Simulation summary

FeAsO₄ (#2), point defect Mn_Fe, substitution level 1/10 by r2SCAN+rVV10 -> calculated maximum gap around the Fermi energy 1.402 eV, calculated E_gap (HOMO-LUMO) 1.402 eV
Zr3W3Al2C4 (P3m1) by r2SCAN+rVV10 -> DOS within ~0.4 eV of E_F 0.399 states/eV per atom
AlP3, (10-11) film, about 10 Å thick, with In for the outermost Al by HISS (remark: doubtful: this k-mesh is coarse for a metal) -> ionization potential (IP) 4.4 eV
CrPd₅P (#123), point defect V_Cr⁰, simulation box of 28 atoms by MS-PBEl -> DOS within ~0.4 eV of E_F 0.551 states/eV per atom, spin polarization near E_F 49.12 %, total spin magnetic moment of the cell 9.128 μ_B, maximum local spin moment 3.214 μ_B
ordered Zr₀.₅Ti₀.₅Te₂ (#10), point defect Ni_Ti, substitution level 1/4 by rVV10 -> substitution energy E_sub 2.3 eV
(010)-oriented Pd₆AuSb₂ surface (#12), 4.1 Å thick by DFT-PBEsol -> vacuum work function 4.9 eV
(110)-oriented Ca₄Ga₂N surface (#141), 8.4 Å thick by HISS -> vacuum work function 2.6 eV
CuGaSnSe₄ (#82), point defect Cu_Ga⁰, 35-atom cell, μ_i = μ_i(pure element) by DFT (LDA) (remark: doubtful: it includes the strain energy of another functional's geometry) -> ΔE_f 1.7 eV
Li₂CaBr₄ (#12), point defect S_Br (3-fold site), substitution level 1/20 by r2SCAN0 -> calculated E_gap (HOMO-LUMO) 3.688 eV, total spin magnetic moment of the cell 1 μ_B, maximum local spin moment 0.535 μ_B
La2CuO4 (Cmce), Cd substituting for La, 1 in 8 by DFT (r2SCAN) (remark: doubtful: the average over energy may be far from the value at the Fermi level itself, and can even change the other way) -> DOS within ~0.4 eV of E_F 0.152 states/eV per atom
A15 V₃Ir, point defect Ni_Ir, substitution level 1/8 by r2SCAN+rVV10 -> DOS within ~0.4 eV of E_F 0.781 states/eV per atom
Sc2In2GaN5 (C2/m), (100) surface, 13.8 Å film by PET-OMat-S+D3(BJ) (machine-learned potential) -> surface energy 2.8 J/m^2
Pt₂CuAl (#123) by HSEsol -> DOS within ~0.4 eV of E_F 0.168 states/eV per atom
fergusonite LuNbO₄ by DFT (r2SCAN) -> directionally averaged hole effective mass (harmonic mean) 1.808 m₀
Sc₂NbSi₂ (#127), point defect W_Sc, substitution level 1/12 by DFT (r2SCAN) -> DOS within ~0.4 eV of E_F 0.681 states/eV per atom
ordered MgSe₀.₇₅S₀.₂₅ (#160) by hybrid DFT (HSE06) -> calculated energy gap 3.7 eV
ZrCuGaGe (#129), point defect Cu_Zr⁰, 32-atom cell, μ_i = μ_i(pure element) by DFT (r2SCAN) -> ΔE_f 3.0 eV
Nb₄Cr₄CN₃ (#38), point defect Cr_Nb⁰ (next to 5 N), 24-atom cell, μ_i = μ_i(pure element) by DFT (r2SCAN) (remark: doubtful: the cells may be in different spin or electronic states, so their differences needn't come from the stated change) -> ΔE_f 0.7 eV
ordered InSe₀.₅S₀.₅ (#186) by PET-OMat-S+D3(BJ) (machine-learned potential) -> bulk modulus B_0 31 GPa
Ru4Ni (Immm), (010) surface, 5.5 Å film by DFT (r2SCAN) -> vacuum work function 4.9 eV
Bi3Te2S (P-3m1), Cl substituting for Te (6-fold site), 1 in 12 by DFT (LDA) (remark: doubtful: it includes the strain energy of another functional's geometry) -> substitution energy E_sub -0.6 eV
ScSe₂, 2D sheet by hybrid DFT (HSE06) -> lattice parameter along the a axis 3.873 Å, length of lattice vector b 7.108 Å, z_max − z_min of the atomic positions 3.252 Å
Ba₂Mg₆Ge₃ (#189) by hybrid DFT (HSE06) (remark: doubtful: it includes the strain energy of another functional's geometry) -> E_form -0.4 eV/atom
YScInN3 (Pmmn), (010) surface, 4.7 Å film by hybrid DFT (HSE06) -> electron affinity (EA) 1.9 eV